Calculated properties

Crystal, Case, Method, Remark, Change in adsorption energy from the clean surface (positive if weaker) [eV]
CH3CHOH adsorbed on Ru(0001) precovered with 1.3 PhEt per nm², "1.59 nm² cell, PhEt: ethylbenzene", optB88-vdW//rev-vdW-DF2, the same calculation in rev-vdW-DF2 missed its lab check on clean surfaces; the clean surface's cell may differ in width, 0.10